Calculated properties

Formula  Space group  Case  Theory  Remark  Result
Ge2SeTe  Pmc21  sheet, 2 layers  LDA  doubtful: the cells may differ in a second way, such as a distortion that only some of them made, so their differences needn't come from the stated change  electron affinity 4.0 eV
ordered Mg$_{0.125}$Zn$_{0.875}$O  No. 8  neutral v$_{\mathrm{Zn}}$ center (site 3 of 7), pure-element reservoirs, 32-atom supercell  PBEsol+D3  doubtful: it includes the strain energy of another functional's geometry  formation energy 6.2 eV
Hf8Ga2C3N3  P-3m1  neutral N vacancy (site 2 of 2), 48-atom cell, from the pure elements  BLYP  doubtful: it includes the strain energy of another functional's geometry  formation energy 4.3 eV
Rb$_2$ScInCl$_6$  No. 148  neutral H$_{\mathrm{i}}$ center, supercell of 30 atoms  r2SCAN+D3(BJ)-ATM  -  computed widest gap near the Fermi level 1.283 eV; computed gap between filled and empty levels 1.283 eV
CaLaPt$_2$Ni$_6$B$_2$  No. 191  neutral B$_{\mathrm{Pt}}$ center, pure-element reservoirs, 36-atom supercell  GGA-PBEsol  -  formation energy 2.2 eV
IrCo$_5$  No. 8  neutral v$_{\mathrm{Co}}$ center (site 1 of 5), 36-site supercell, μ_Co at the Co-rich limit  GGA-PBEsol  -  formation energy 2.0 eV
(1 1 0) Co$_2$Pt$_2$NiAl surface  No. 99  slab thickness = 5.7 Å  r²SCAN  doubtful  magnetic moment 0.8 μB per atom
RbGaPH  No. 156  neutral v$_{\mathrm{H}}$ center, supercell of 36 atoms  DD-RSH-CAM  doubtful  computed widest gap near the Fermi level 0.828 eV
(10-10) Pt$_3$SeTe$_5$ surface  No. 157  slab thickness = 12.1 Å  GGA-PBEsol  -  surface energy 0.9 J/m²
Sc$_5$TeSe$_5$  No. 2  neutral v$_{\mathrm{Se}}$ center (site 2 of 3), pure-element reservoirs, 33-atom supercell  GGA-PBEsol  -  formation energy 3.9 eV
EuCuOSe  No. 129  -  GGA-PBEsol  -  density of states within about 0.4 eV of the Fermi level 1.571 states/eV per atom; spin polarisation near the Fermi level 86.18 %; largest spin moment on one atom 6.098 μB
Sc$_4$BiTe$_2$Se  No. 10  I$_{\mathrm{Se}}$ center, 1 out of 4  HSE  -  density of states within about 0.4 eV of the Fermi level 0.373 states/eV per atom
TiNb$_2$Mo$_3$  No. 123  Ta$_{\mathrm{Nb}}$ center, 1 out of 8  BEEF-vdW  -  substitution energy -0.1 eV
GeSiCSn  No. 25  -  BEEF-vdW  doubtful: it includes the strain energy of another functional's geometry  formation energy 0.5 eV per atom
Rb$_3$PtH$_5$  No. 127  neutral Rb$_{\mathrm{i}}$ center, supercell of 36 atoms  HSE  doubtful  net spin moment of the cell 0.249 μB; largest spin moment on one atom 0.005 μB
TiNbV  No. 129  neutral Va$_{\mathrm{Nb}}$ center, pure-element reservoirs, 24-atom supercell  GGA-PBEsol  -  formation energy 2.1 eV
(0 1 0) NbVO$_5$ surface  No. 11  slab thickness = 3.7 Å  r2SCAN+D3(BJ)  -  surface energy 0.7 J/m²
PtNb$_2$S$_4$Se$_2$  No. 12  neutral v$_{\mathrm{Nb}}$ center, pure-element reservoirs, 27-atom supercell  LDA  doubtful: it includes the strain energy of another functional's geometry  formation energy 6.5 eV
(11-20) K$_2$Pb$_2$AsSb surface  No. 156  slab thickness = 8.8 Å  HSE  -  surface energy 0.4 J/m²
ordered HfSe$_{0.5}$Te$_{1.5}$  No. 164  Sb$_{\mathrm{Se}}$ center, 1 out of 6  r2SCAN+D3(BJ)  -  computed gap between filled and empty levels 0.000 eV
Ga$_4$Al$_2$PAs$_5$  No. 146  -  PET-OMat-S (machine-learned potential)  -  volume 23 Å³ per atom
(1 1 0) In$_2$Ge surface  No. 225  slab thickness = 4.8 Å  r²SCAN  doubtful  density of states within about 0.2 eV of the Fermi level 0.714 states/eV per atom
SrPt2ZnGe  I-4m2  -  HSE  -  density of states within about 0.2 eV of the Fermi level 0.419 states/eV per atom
(1 1 0) TiMn$_2$Sb surface  No. 225  slab thickness = 6.4 Å  r²SCAN  doubtful  magnetic moment 1.4 μB per atom